First-principles data

the reaction SiCl4* → SiCl3* + Cl* on Si-terminated tetragonal MoSi2(112) precovered with 8.1 Cl per nm², 1.24 nm² cell
functional: r2SCAN+rVV10//rev-vdW-DF2
remark: the same calculation in rev-vdW-DF2 missed its lab check on clean surfaces' barriers; the layer has a lower arrangement that the search missed; the saddle has no imaginary mode on a rigid slab; the surface itself rearranges; the layer rearranges into a higher form than its reference, and a lower one may exist; may include a further rebuilding of the surface; the saddle is mainly another motion than the bond's breaking
energy of the transition state relative to the gas-phase reactant: 2.37 eV
energy of the transition state less that on the clean surface, both relative to the gas: 1.85 eV

the reaction H2O2* → 2 OH* on Rh(111) precovered with 2.5 Me-amd per nm², 1.57 nm² cell, Me-amd: N,N'-dimethylacetamidinate
functional: optB88-vdW//rev-vdW-DF2
remark: the same calculation in rev-vdW-DF2 missed its lab check on clean surfaces' barriers; any barrier to entering the layer is left out
energy of the transition state relative to the gas-phase reactant: -0.88 eV

HCOOH(ads) → CHOH(ads) + O(ads) on acetylacetonate-covered Ru(0001) (2.5 ligands/nm²), 1.59 nm² cell, acac: acetylacetonate
functional: RPBE//rev-vdW-DF2
remark: any barrier to entering the layer is left out
energy of the transition state relative to the gas-phase reactant: 1.00 eV

surface reaction MoF5* → MoF4* + F* over Si-terminated Mo3Si(110) with a preadsorbed F density of 14.8 per nm², in-plane cell area 1.35 nm²
functional: r2SCAN+rVV10//rev-vdW-DF2
remark: the same calculation in rev-vdW-DF2 missed its lab check on clean surfaces' barriers; the layer has a lower arrangement that the search missed; the surface itself rearranges; the layer rearranges into a higher form than its reference, and a lower one may exist; may include a further rebuilding of the surface; only an estimate, as no saddle converged
energy of the transition state relative to the gas-phase reactant: 0.29 eV

SiH3N(CH3)2* → N(CH3)2* + SiH3* on Cp-precovered (1.9 nm⁻²) Ni/Si-terminated NiSi(111), in-plane cell area 1.54 nm²
functional: optB88-vdW//rev-vdW-DF2
remark: the same calculation in rev-vdW-DF2 missed its lab check on clean surfaces' barriers; a lower path, on which other bonds change too, may exist; any barrier to entering the layer is left out
energy of the transition state relative to the gas-phase reactant: -0.45 eV

reaction IrCp(CO)2* → Ir(CO)2* + (Cp)* on Ir(211) precovered with 7.7 CO per nm², in-plane cell area 1.82 nm²
functional: r2SCAN+rVV10//rev-vdW-DF2
remark: the same calculation in rev-vdW-DF2 missed its lab check on clean surfaces' barriers; the saddle has no imaginary mode on a rigid slab
energy of the transition state relative to the gas-phase reactant: -3.56 eV

H transfer from adsorbed SiH4 to the surface, leaving adsorbed SiH3, on Si-terminated C54-TiSi2(111) already bearing 10.3 CH3 per square nanometer, in-plane cell area 1.36 nm²
functional: RPBE//rev-vdW-DF2
remark: the layer has a lower arrangement that the search missed; the surface itself rearranges; may include a further rebuilding of the surface
energy of the transition state relative to the gas-phase reactant: 1.40 eV

NH3(a) → NH2(a) + H(a) on Si-terminated NbSi2(10-12) predosed to a coverage of 5.9 N atoms/nm², in-plane cell area 1.53 nm²
functional: optB88-vdW//rev-vdW-DF2
remark: the same calculation in rev-vdW-DF2 missed its lab check on clean surfaces' barriers; the layer has a lower arrangement that the search missed; the surface itself rearranges; counts from the reactant's rearranged layer; the top may be too high, as its layer is in a higher form than the reactant's; any barrier to entering the layer is left out
energy of the transition state relative to the gas-phase reactant: 0.09 eV

decomposition of surface-bound MoF6 to surface-bound MoF5 and F on Mo(321) already carrying 10.8 F adatoms per nm², in-plane cell area 1.11 nm²
functional: rev-vdW-DF2
remark: this method missed its lab check on clean surfaces' barriers; any barrier to entering the layer is left out
energy of the transition state relative to the gas-phase reactant: -0.57 eV

reaction Al(EtCp)Cl2* → AlCl2* + (EtCp)* on Al-terminated NiAl(100)
functional: r2SCAN+rVV10//rev-vdW-DF2
remark: the same calculation in rev-vdW-DF2 missed its lab check
energy of the transition state relative to the gas-phase reactant: -3.43 eV

reaction Co(iPr-dad)2* → Co(CH3CH(CH3)NCHCNCH(CH3)CH3)(iPr-dad)* + H* on Co/Si-terminated CoSi(100) precovered with 0.6 iPr-dad per nm², 1.56 nm² cell, iPr-dad: 1,4-diisopropyl-1,4-diazabutadiene
functional: rev-vdW-DF2
remark: this method missed its lab check on clean surfaces' barriers; any barrier to entering the layer is left out
energy of the transition state relative to the gas-phase reactant: -1.24 eV

the reaction AlH(CH3)2* → Al(CH3)2* + H* on Al-terminated Al3Ta(110) precovered with 8.6 Cl per nm², 1.4 nm² cell
functional: RPBE//rev-vdW-DF2
remark: the layer has a lower arrangement that the search missed; the surface itself rearranges; counts from the reactant's rearranged layer; may include a further rebuilding of the surface; the barrier may be too low, as DFT didn't follow the whole path
energy of the transition state relative to the gas-phase reactant: 0.42 eV

the reaction cyclo[CH2CH2CH2CH2CH2CH2]* → cyclo[CH2CH2CH2CH2CH2CH]* + H* on Si/Ti-terminated Ti5Si3(0001)
functional: RPBE//rev-vdW-DF2
remark: the program warned about an electronic state
energy of the transition state relative to the gas-phase reactant: 1.07 eV

the reaction SiH3N(CH3)2* → SiH2N(CH3)2* + H* on Si-terminated tetragonal WSi2(112) precovered with 6.4 Br per nm², 1.24 nm² cell
functional: r2SCAN+rVV10//rev-vdW-DF2
remark: the same calculation in rev-vdW-DF2 missed its lab check on clean surfaces' barriers; the layer has a lower arrangement that the search missed; the surface itself rearranges; the layer rearranges into a higher form than its reference, and a lower one may exist; DFT didn't follow the whole path
energy of the transition state relative to the gas-phase reactant: 0.47 eV

the reaction SiH3N(CH3)2* → N(CH3)2* + SiH3* on Ru/Si-terminated CsCl-type RuSi(110) precovered with 12.3 F per nm², 0.97 nm² cell
functional: r2SCAN+rVV10//rev-vdW-DF2
remark: the same calculation in rev-vdW-DF2 missed its lab check on clean surfaces' barriers; the layer has a lower arrangement that the search missed; the surface itself rearranges; counts from the reactant's rearranged layer; the top may be too high, as its layer is in a higher form than the reactant's; may include a further rebuilding of the surface; only an estimate, as no saddle converged
energy of the transition state relative to the gas-phase reactant: 4.90 eV
energy of the transition state less that on the clean surface, both relative to the gas: 6.08 eV

reaction SiH4* → SiH3* + H* on Si-terminated MnP-type RhSi(011) (axes b < a < c) precovered with 8.8 Cl per nm², in-plane cell area 1.58 nm²
functional: optB88-vdW//rev-vdW-DF2
remark: the same calculation in rev-vdW-DF2 missed its lab check on clean surfaces' barriers; any barrier to entering the layer is left out; the saddle is mainly another motion than the bond's breaking
energy of the transition state relative to the gas-phase reactant: 0.14 eV

bond scission in TaI5* yielding TaI4* + I* on Si-terminated TaSi2(10-12) after adsorption of an additional 11.8 Si atoms nm⁻², in-plane cell area 1.53 nm²
functional: RPBE//rev-vdW-DF2
remark: the saddle has no imaginary mode on a rigid slab; the top lies below the separated reactants or products
energy of the transition state relative to the gas-phase reactant: -0.05 eV

SiH3F* dissociation to SiH2F* + H* on the CoSi2(110) surface exposing both Co and Si
functional: RPBE//rev-vdW-DF2
remark: it probably has a faster way to split; a reactant or product has no intact minimum
energy of the transition state relative to the gas-phase reactant: 0.56 eV